First-principles data

Ag₇Cu₃ (P4/mmm), (101) facet, 8.5 Å thin film by PET-OMAD-S (machine-learned potential) => surface formation energy 1.35 J m⁻²
Bi₂PbSe₄ (C2/m) by GFN1-xTB (tight binding) => V/N 25.8 A^3/atom
beta-NaFeO2-type MgN₂Si, Pt atom occupying a Si lattice site (Pt_Si), substituted fraction x = 1/8 by HSE06 => energy of substitution 8.69 eV
AgPd₂Pt₈ (C2/m) by r2SCAN => ΔEf -0.01 eV/atom
Co₇Ge₆Zr₄ (Im-3m), Mn atom occupying a Zr lattice site (Mn_Zr), x_Mn = 12.5% by r²SCAN+rVV10 (remark: doubtful: the cells may be in different spin or electronic states, so their differences needn't come from the stated change) => electronic density of states near the Fermi level (within about 0.4 eV) 0.453 states/eV per atom, total magnetic moment per cell 16.96 Bohr magnetons
BIn₄NP₄ (Cm) by PBEsol => theoretical energy band gap 0.00 eV
AsIn₄PSb₂ (P3m1), Te atom occupying an As lattice site (Te_As), substituted fraction x = 1/4 by HSE06 (remark: doubtful: it includes the strain energy of another functional's geometry) => energy of substitution 0.26 eV
Al₂As₅Ga₃InP (R3) by r2SCAN => me* 0.09 m_e
Rb3KAu2Sb2 (Pm), neutral K vacancy, 32-atom cell by vdW-DF2 (remark: doubtful) => total magnetic moment per cell 0.289 Bohr magnetons, maximum local spin moment 0.032 Bohr magnetons
BrCaO (C2/m), two-dimensional (2D) nanosheet, number of layers: 2 by HSE06+D3 => ionisation energy 8.30 eV
β-InSe (P63/mmc) by r²SCAN+D3(BJ) => cell length a 4.020 angstrom, unit-cell edge length c 17.03 angstrom [lab value: a = 4, c = 16.62 Å (β, exfoliated flakes, X-ray diffraction)]
ordered Zr₀.₂Ti₀.₈N (I4/m), C atom occupying a N lattice site (C_N) (next to 5 Ti and 1 Zr), substituted fraction x = 1/15 by PBEsol => cell length a 6.786 angstrom, unit-cell edge length c 4.305 angstrom, mean distance between the dopant and its 6 nearest neighbours 2.129 angstrom, volumetric strain based on volume per atom 0.427 %
ZrIrAlGa (Cmc21) by BLYP => electronic density of states near the Fermi level (within about 0.4 eV) 0.516 states/eV per atom
Ga₃In₄N₇ (R3m) by r2SCAN => cell length a 3.377 angstrom, unit-cell edge length c 58.49 angstrom
RuTi₄ (R-3m), (11-20) facet, 6.6 Å thin film by r²SCAN+SOC => electronic density of states near the Fermi level (within about 0.2 eV) 1.396 states/eV per atom
Ti2Si (I4/mcm), (100) surface, 9.1 Å film by HSE06 => theoretical energy band gap 0.00 eV
ordered Mg₀.₇₅Zn₀.₂₅La (P4/mmm) by GAM => electronic density of states near the Fermi level (within about 0.4 eV) 1.292 states/eV per atom
perovskite GaO₃Y (Pnma) by r2SCAN => cell length a 5.544 angstrom, b 7.555 angstrom, unit-cell edge length c 5.263 angstrom
CuF₆Sr₂ (Cmce), neutral vacancy on the Sr sublattice (V_Sr), 36-atom cell, chemical potentials of the pure elements by PBEsol => ΔEf 10.69 eV
Cr₅V₃ (P4/mmm), (110) facet, 10.1 Å thin film by HISS => electronic density of states near the Fermi level (within about 0.2 eV) 0.541 states/eV per atom
IrCo (I41/amd) by PET-OMat-S (machine-learned potential) => ΔEf 0.00 eV/atom
AlCoMn₂ (F-43m), Pd atom occupying a Co lattice site (Pd_Co), substituted fraction x = 1/8 by r2SCAN (remark: doubtful: the run may have ended in a false, metastable or unconverged electronic or spin state) => energy of substitution -0.72 eV
AcBa₂I₂LaO₄ (Amm2) by PBEsol => V/N 25.6 A^3/atom
Au₂F₈Sn (P-1), two-dimensional (2D) nanosheet, layer number N = 1 by vdW-DF-cx => ionisation energy 8.91 eV
C₄TaWZr₂ (P2/m), Nb atom occupying a Ta lattice site (Nb_Ta), substituted fraction x = 1/4 by HISS => electronic density of states near the Fermi level (within about 0.4 eV) 0.236 states/eV per atom
Ni4Zn (I4/m), (101) surface, 8.9 Å film by r2SCAN => surface formation energy 2.44 J m⁻²
Hf₄S₅SeTe₂ (Pm), two-dimensional (2D) nanosheet, layer number N = 1 by SCAN+rVV10 (remark: doubtful) => CBM depth below vacuum 4.90 eV
Cu₂MgY₂ (P4/mbm), neutral Mg on the Y site (Mg_Y), 30-atom cell, chemical potentials of the pure elements by r2SCAN => ΔEf 0.67 eV
As₂PSr₃ (P-62m) by PBEsol => ΔEf -1.08 eV/atom
AsBa₂Pd₆Si (R-3m), (11-20) facet, 10.0 Å thin film by r2SCAN => vacuum work function 3.75 eV
O₃PdSe (C2/m) by HSE06 (remark: doubtful: differences from other cells or methods may come from unequal k-meshes, smearings or other settings) => me* 1.17 m_e
C₂N₃Nb₄V (P3m1), neutral vacancy on the C sublattice (v_C) (next to 3 Nb and 3 V), cell size N_atoms = 40 by r²SCAN+D3(BJ) => electronic density of states near the Fermi level (within about 0.4 eV) 0.430 states/eV per atom